Calculations on Rb5AsS4F2 (Amm2) with r2SCAN + spin-orbit coupling yield a SOC-induced valence-band spin splitting of 0.00 meV and a magnitude of the conduction-band spin splitting of 0.00 meV.
With r2SCAN + spin-orbit coupling, we obtain for Sr2CuTaO6 (No. 12) a SOC-induced valence-band spin splitting of 0.00 meV, a valence-band spin-splitting strength αv of 0.00 eV Å, a magnitude of the conduction-band spin splitting of 0.00 meV and a k-linear conduction-band spin-splitting coefficient of 0.00 eV Å.
With r2SCAN + spin-orbit coupling, we obtain for C13H8Br2O (No. 37) a SOC-induced valence-band spin splitting of 0.00 meV and a magnitude of the conduction-band spin splitting of 0.00 meV.
With r2SCAN + spin-orbit coupling, we obtain for C8H4O6U (No. 15) a SOC-induced valence-band spin splitting of 0.00 meV, a valence-band spin-splitting strength αv of 0.00 eV Å, a magnitude of the conduction-band spin splitting of 0.00 meV and a k-linear conduction-band spin-splitting coefficient of 0.00 eV Å.
Calculations on Ba3P2Se8 (No. 164) with r2SCAN + spin-orbit coupling yield a SOC-induced valence-band spin splitting of 0.00 meV, a valence-band spin-splitting strength αv of 0.00 eV Å, a magnitude of the conduction-band spin splitting of 0.00 meV and a k-linear conduction-band spin-splitting coefficient of 0.00 eV Å.
Calculations on RaZnO2 (No. 152) with r2SCAN + spin-orbit coupling yield a SOC-induced valence-band spin splitting of 3 meV and a magnitude of the conduction-band spin splitting of 0.00 meV.
Calculations on Na3HPo (No. 221) with r2SCAN + spin-orbit coupling yield a SOC-induced valence-band spin splitting of 0.00 meV, a valence-band spin-splitting strength αv of 0.00 eV Å, a magnitude of the conduction-band spin splitting of 0.00 meV and a k-linear conduction-band spin-splitting coefficient of 0.00 eV Å.
Calculations on FrSb(PO4)2 (No. 147) with r2SCAN + spin-orbit coupling yield a SOC-induced valence-band spin splitting of 0.00 meV, a valence-band spin-splitting strength αv of 0.00 eV Å, a magnitude of the conduction-band spin splitting of 0.00 meV and a k-linear conduction-band spin-splitting coefficient of 0.00 eV Å.
Calculations on TaF5 (No. 15) with r2SCAN + spin-orbit coupling yield a SOC-induced valence-band spin splitting of 0.00 meV, a valence-band spin-splitting strength αv of 0.00 eV Å, a magnitude of the conduction-band spin splitting of 0.00 meV and a k-linear conduction-band spin-splitting coefficient of 0.00 eV Å.
Calculations on BaAu2GeS4 (No. 23) with r2SCAN + spin-orbit coupling yield a SOC-induced valence-band spin splitting of 21 meV, a valence-band spin-splitting strength αv of 0.26 eV Å, a magnitude of the conduction-band spin splitting of 9 meV and a k-linear conduction-band spin-splitting coefficient of 0.26 eV Å.
Calculations on La(CO3)(OH) (No. 19) with r2SCAN + spin-orbit coupling yield a SOC-induced valence-band spin splitting of 10 meV and a magnitude of the conduction-band spin splitting of 0.00 meV.
With r2SCAN + spin-orbit coupling, we obtain for CaAl2Si2O8 (No. 2) a SOC-induced valence-band spin splitting of 0.00 meV, a valence-band spin-splitting strength αv of 0.00 eV Å, a magnitude of the conduction-band spin splitting of 0.00 meV and a k-linear conduction-band spin-splitting coefficient of 0.00 eV Å.
Calculations on CsGaHP3O10 (No. 29) with r2SCAN + spin-orbit coupling yield a SOC-induced valence-band spin splitting of 0.00 meV and a magnitude of the conduction-band spin splitting of 0.00 meV.
With r2SCAN + spin-orbit coupling, we obtain for HgCdTe2 (No. 8) a SOC-induced valence-band spin splitting of 0.00 meV, a valence-band spin-splitting strength αv of 0.73 eV Å, a magnitude of the conduction-band spin splitting of 6 meV and a k-linear conduction-band spin-splitting coefficient of 1.3 eV Å.
Calculations on Sr5N2Se2 (C2/m) with r2SCAN + spin-orbit coupling yield a SOC-induced valence-band spin splitting of 0.00 meV, a valence-band spin-splitting strength αv of 0.00 eV Å, a magnitude of the conduction-band spin splitting of 0.00 meV and a k-linear conduction-band spin-splitting coefficient of 0.00 eV Å.
With r2SCAN + spin-orbit coupling, we obtain for CaInGaO4 (No. 63) a SOC-induced valence-band spin splitting of 0.00 meV, a valence-band spin-splitting strength αv of 0.00 eV Å, a magnitude of the conduction-band spin splitting of 0.00 meV and a k-linear conduction-band spin-splitting coefficient of 0.00 eV Å.
Calculations on ScMgIrSn (F-43m) with r2SCAN + spin-orbit coupling yield a SOC-induced valence-band spin splitting of 12 meV, a magnitude of the conduction-band spin splitting of 0.00 meV and a k-linear conduction-band spin-splitting coefficient of 0.06 eV Å.
With r2SCAN + spin-orbit coupling, we obtain for LaOSe (No. 139) a SOC-induced valence-band spin splitting of 0.00 meV, a valence-band spin-splitting strength αv of 0.00 eV Å, a magnitude of the conduction-band spin splitting of 0.00 meV and a k-linear conduction-band spin-splitting coefficient of 0.00 eV Å.
With r2SCAN + spin-orbit coupling, we obtain for K2TlPaTe4 (No. 10) a SOC-induced valence-band spin splitting of 0.00 meV, a valence-band spin-splitting strength αv of 0.00 eV Å, a magnitude of the conduction-band spin splitting of 0.00 meV and a k-linear conduction-band spin-splitting coefficient of 0.00 eV Å.
Calculations on KBa3NbO6 (R-3c) with r2SCAN + spin-orbit coupling yield a SOC-induced valence-band spin splitting of 0.00 meV, a valence-band spin-splitting strength αv of 0.00 eV Å, a magnitude of the conduction-band spin splitting of 0.00 meV and a k-linear conduction-band spin-splitting coefficient of 0.00 eV Å.
Calculations on BaSi(PO4)2 (R-3m) with r2SCAN + spin-orbit coupling yield a SOC-induced valence-band spin splitting of 0.00 meV, a valence-band spin-splitting strength αv of 0.00 eV Å, a magnitude of the conduction-band spin splitting of 0.00 meV and a k-linear conduction-band spin-splitting coefficient of 0.00 eV Å.
Calculations on Au2(Se6)(AsF6)2 (No. 2) with r2SCAN + spin-orbit coupling yield a SOC-induced valence-band spin splitting of 0.00 meV, a valence-band spin-splitting strength αv of 0.00 eV Å, a magnitude of the conduction-band spin splitting of 0.00 meV and a k-linear conduction-band spin-splitting coefficient of 0.00 eV Å.
Calculations on LiRaLaTeO6 (No. 216) with r2SCAN + spin-orbit coupling yield a SOC-induced valence-band spin splitting of 6 meV and a magnitude of the conduction-band spin splitting of 31 meV.
With r2SCAN + spin-orbit coupling, we obtain for o'-P2O5 a SOC-induced valence-band spin splitting of 0.00 meV, a valence-band spin-splitting strength αv of 0.00 eV Å, a magnitude of the conduction-band spin splitting of 0.00 meV and a k-linear conduction-band spin-splitting coefficient of 0.00 eV Å.
With r2SCAN + spin-orbit coupling, we obtain for C10H8Cl4O6Pb (No. 15) a SOC-induced valence-band spin splitting of 0.00 meV, a valence-band spin-splitting strength αv of 0.00 eV Å, a magnitude of the conduction-band spin splitting of 0.00 meV and a k-linear conduction-band spin-splitting coefficient of 0.00 eV Å.
With r2SCAN + spin-orbit coupling, we obtain for Ca2CdUS6 (No. 146) a SOC-induced valence-band spin splitting of 31 meV, a magnitude of the conduction-band spin splitting of 23 meV and a k-linear conduction-band spin-splitting coefficient of 0.07 eV Å.
Calculations on BaAgP (No. 63) with r2SCAN + spin-orbit coupling yield a SOC-induced valence-band spin splitting of 0.00 meV, a valence-band spin-splitting strength αv of 0.00 eV Å, a magnitude of the conduction-band spin splitting of 0.00 meV and a k-linear conduction-band spin-splitting coefficient of 0.00 eV Å.
Calculations on C14H15NO2S (No. 2) with r2SCAN + spin-orbit coupling yield a SOC-induced valence-band spin splitting of 0.00 meV, a valence-band spin-splitting strength αv of 0.00 eV Å, a magnitude of the conduction-band spin splitting of 0.00 meV and a k-linear conduction-band spin-splitting coefficient of 0.00 eV Å.
Calculations on K3Na2TlF6 (C2/m) with r2SCAN + spin-orbit coupling yield a SOC-induced valence-band spin splitting of 0.00 meV, a valence-band spin-splitting strength αv of 0.00 eV Å, a magnitude of the conduction-band spin splitting of 0.00 meV and a k-linear conduction-band spin-splitting coefficient of 0.00 eV Å.
Calculations on Fr2CuAsBr6 (No. 225) with r2SCAN + spin-orbit coupling yield a SOC-induced valence-band spin splitting of 0.00 meV, a valence-band spin-splitting strength αv of 0.00 eV Å, a magnitude of the conduction-band spin splitting of 0.00 meV and a k-linear conduction-band spin-splitting coefficient of 0.00 eV Å.
Calculations on Ge2As2Te5 (P-3m1) with r2SCAN + spin-orbit coupling yield a SOC-induced valence-band spin splitting of 0.00 meV, a valence-band spin-splitting strength αv of 0.00 eV Å, a magnitude of the conduction-band spin splitting of 0.00 meV and a k-linear conduction-band spin-splitting coefficient of 0.00 eV Å.
With r2SCAN + spin-orbit coupling, we obtain for C10H3Br2Cl2IN2 (No. 1) a SOC-induced valence-band spin splitting of 47 meV, a valence-band spin-splitting strength αv of 0.20 eV Å and a magnitude of the conduction-band spin splitting of 2 meV.